Calculated properties

orthorhombic Cl5GaHg2 (space group Cmme); r²SCAN+rVV10; mean atomic volume: 33 Å3/atom
CsZn2SnP3 (space group P42/mmc); r2SCAN; mean atomic volume: 24 Å3/atom
orthorhombic BrInS (space group Pmmn); HSE06; mean atomic volume: 31 Å3/atom
orthorhombic B2BeFeNi2 (space group Fmm2); r2SCAN; mean atomic volume: 8 Å3/atom
orthorhombic O6TeTi2 (space group Pbcn); HSE06; mean atomic volume: 12 Å3/atom
HfTi2AlB8 (space group P6/mmm); r2SCAN; mean atomic volume: 9 Å3/atom
cubic C18Dy11Mn12 (space group I-43m); r2SCAN; mean atomic volume: 13 Å3/atom
rhombohedral BrCaF (space group R-3m); r²SCAN+rVV10; mean atomic volume: 22 Å3/atom